Formula, Symmetry, System, Functional, "Relative coherence contribution to the lattice thermal conductivity at room temperature (BTE, machine-learned potential) [%]", "Four-phonon scattering fraction for heat-carrying phonons at room temperature (BTE, MLIP) [%]", "MFP below which phonons contribute 50% of κ_lat at room temperature (ML potential, BTE) [nm]"
high-temperature lanthanum borate, -, temperature: 300, "Boltzmann equation in PET-MAD, on a structure that the potential relaxed and DFT didn't", 21, 18, 5.7
magnesium tetraphosphide, "P2_1/c, #14", temperature: 300, "Boltzmann equation in PET-MAD, on a structure that the potential relaxed and DFT didn't", 2, 6, 40.0
W3Zn2O8, "P6_3mc, #186", temperature: 300, "Boltzmann equation in PET-MAD, on a structure that the potential relaxed and DFT didn't", 2, 4, 72.0
CdBa2P2, "Cmc2_1, #36", temperature: 300, "Boltzmann equation in PET-MAD, on a structure that the potential relaxed and DFT didn't", 6, 10, 22.6
NbNaS2, "P6_3/mmc, #194", temperature: 300, "Boltzmann equation in PET-MAD, on a structure that the potential relaxed and DFT didn't", 1, 8, 43.3